Calculated properties

formula  case  theory  remark  defect-induced gain in Bader electrons of the electrode  shortest bond distance from the C atom, to a neighboring N [Å]  QTAIM atomic charge of C [e]
interstitial C in a stack of monoclinic HfO2(010) between TiN(001) electrodes with 7.5 more O per nm²  0.7 Å from the electrode's outer plane at interface 1, 9.4×10¹³ per cm²  r2SCAN  one site in one model  0.75  1.310  0.93